DFT results

compound & space group & case & theory & remark & result \\
\hline
2H-tungsten disulphide & - & Co$_{W}$ center, on 1 of 8 sublattice sites & HSE06+D3(BJ) & doubtful & total spin moment per cell 3 μ_B \\
In4Ga4SSe7 & Cm & Sn substituting for Ga (site 1 of 4), 1 in 8 & r2SCAN+D3(BJ) & doubtful & total spin moment per cell 0.222 μ_B; maximum spin magnetic moment on a single atom 0.031 μ_B \\